{"formula": "bulk diffusion of Br in fcc Rh", "xc": "PBEsol", "remark": "the same calculation in r2SCAN missed its lab check", "diffusion barrier of the Br_RhV_Rh pair [eV]": 2.26}
{"formula": "gaseous PH(NMe2)", "case": "name: (dimethylamido)hydridophosphorus", "xc": "G0W0@ωB97X-D3(BJ)//ωB97X-D3(BJ)", "remark": "not checked against measurements", "ionisation energy of occupied level 1, counted from the highest, degenerate levels grouped [eV]": 7.0, "ionisation energy of occupied level 2, counted from the highest, degenerate levels grouped [eV]": 9.6, "ionisation energy of occupied level 3, counted from the highest, degenerate levels grouped [eV]": 10.3, "ionisation energy of occupied level 4, counted from the highest, degenerate levels grouped [eV]": 10.6, "ionisation energy of occupied level 5, counted from the highest, degenerate levels grouped [eV]": 10.8, "ionisation energy of occupied level 6, counted from the highest, degenerate levels grouped [eV]": 13.3}
{"formula": "amorphous SiO2 surface with 4.1 OH groups per nm²", "case": "band of the Hf-O stretch of OH bonded to Hf (mixed with the motion of the slab's own bonds; the lower in wavenumber of 2 such; one mode per cell) at the reacting site after the step O-H* + O-Hf(OH)3* → (O)2Hf(OH)2* + H2O (earlier: HfCl4 binds at O-H and loses Cl as HCl, then H2O replaces the grafted group's Cl with OH, releasing HCl (three times)), 1.5 nm² cell", "xc": "rev-vdW-DF2", "remark": "one small patch, and a learned potential made the glass; the product may have lower forms", "average length of the bonds undergoing the stretching vibration [angstrom]": 1.989}
{"formula": "hydroxylated monoclinic HfO2(-111), with 2.3 terminal OH, 2.3 bridging OH and 2.3 H2O per nm²", "case": "recoil ejection of OH from the surface, kick along the outward normal to the group OH as a whole, which has 1 O-Hf bond to the surface and whose O lies 0.56 Å below the highest atom, 1.31 nm² cell at 0 K, one trajectory after a recoil of 8.088 eV", "xc": "r2SCAN molecular dynamics", "remark": "the fragment may still share charge with the slab where its flight was stopped", "normal component of the OH kinetic energy after 50.29 fs [eV]": 2.45, "normal component of the OH kinetic energy after 59.24 fs [eV]": 2.13, "normal component of the OH kinetic energy after 70.11 fs [eV]": 1.93, "normal component of the OH kinetic energy after 81.09 fs [eV]": 1.79}
{"formula": "Cu(111) (clean surface)", "case": "surface Cu atom (bonded to 9 Cu, and to Br of the adsorbate; level with the adsorbate-free surface's top heavy atom; one of 3 alike) beside reacted SiH2Br2 (split into BrH2Si (on Cu) and Br (on Cu)), coverage 1.14 per nm²", "xc": "r2SCAN ΔSCF on r2SCAN+rVV10 geometries", "remark": "its lab check passed, but had no case like this; other products may be lower", "Cu 2p3/2 binding energy (referenced to the Fermi level, calibrated to one measured line) [eV]": 932.59, "ΔBE(Cu 2p3/2) vs. the substrate peak [eV]": -0.21, "ΔBE_initial(Cu 2p3/2) vs. substrate peak [eV]": -0.32, "Cu 2p3/2 final-state shift vs. the substrate line [eV]": 0.11}
{"formula": "cleavage of the Si-N bond in Si(OH)3-NHSi(OH)3 (Si3N4 cluster model) by aqueous HF in the presence of H3PO4", "case": "3 further explicit waters, etchant at 1 mol/L, its parts already together, associative path", "xc": "ωB97M-V/SMD//B3LYP-D4", "remark": "this method missed its lab check; rough, as its top isn't a saddle; ωB97M-V's Si-N barriers are far below those from measured etch rates", "effective activation Gibbs energy at 25 °C (maximum rise above the lowest preceding minimum, reactants included) [kJ mol⁻¹]": 27.6, "common logarithm of the transition-state theory (TST) rate per bond per second with 1 molar pre-associated etchant at 25 °C": 8.0}
{"formula": "Si occupying one C site near the interface between (1-100)-oriented 4H-SiC and its SiO2 overlayer", "case": "2.1 Å into the 4H-SiC from interface 2, at a site bonded to 4 Si, Fermi level at the VBM of 4H-SiC, against Si and graphite", "xc": "r²SCAN", "remark": "one site in one model; includes a wider rearrangement of the stack; its rebonding leaves an atom further out short of a bond; not converged with the cell's size; not checked against measurements", "formation energy (q = +4) [eV]": 4.24}
{"formula": "trinickel aluminide", "sg": "Pm-3m", "case": "randomly distributed O interstitials, 2.9 per 100 lattice sites, begun with parallel moments", "xc": "r2SCAN on PBEsol geometries", "remark": "any ferromagnetism of this host is weak, and may not be real; this functional tends to overestimate metals' moments", "average local moment magnitude [μ_B]": 0.25, "highest absolute value of the atom-resolved magnetic moments mi [μ_B]": 0.60}
{"formula": "glassy GeSe", "case": "reaction Ge-Se + HCl → Ge-Cl + H-Se of one molecule with one Ge-Se bond, mean over 3 typical bonds", "xc": "rev-vdW-DF2 on r2SCAN+rVV10 geometries", "remark": "the same calculation in r2SCAN+rVV10 missed its lab check on reaction energies; a learned potential made the glass; many such bonds gave no path; at some sites the attacked bond doesn't fully break", "reaction energy relative to the gas-phase molecule and the pristine glass (negative = exothermic) [eV]": 0.71}
{"formula": "CH3O(ads) on Mo(110) with an initial acetylacetonate coverage of 2.3 per nm²", "case": "1.75 nm² cell, acac: acetylacetonate", "xc": "rev-vdW-DF2", "remark": "the layer has a lower arrangement that the search missed", "adsorbate net charge from Bader charge analysis [e]": -0.63, "adsorption-induced work function change [eV]": -0.21, "harmonic ν_max of the adsorbate [cm^-1]": 3017}
{"formula": "a Ge vacancy near the interface of SiO2 on Si0.5Ge0.5(001) strained to Si", "case": "6.2 Å into the Si0.5Ge0.5 from interface 2, at a site bonded to 2 Ge + 2 Si", "xc": "HSE06", "remark": "one site in one model; this method missed its lab check", "isotropic Si-29 hyperfine coupling constant of the atom with the largest spin density, charge state -3 [MHz]": -472.1}
{"formula": "non-crystalline InGaZnO4", "case": "H atom (of a hydroxyl; nearest O at 0.965 and 2.56 Å; its O has In at 2.21 Å (which has 6 O), In at 2.22 Å (6 O), Ga at 2.23 Å (5 O)) at interstitial H (charge +1; as a hydroxyl; nearest metals Ga at 2.6 Å, In at 2.7 Å, In at 2.7 Å, Ga at 3.0 Å and Zn at 3.4 Å)", "xc": "r²SCAN", "remark": "such values missed their lab check, which had only other elements; a learned potential made the glass; includes a lasting rearrangement of the glass", "C_Q(²H) [MHz]": 0.306, "EFG tensor asymmetry": 0.03}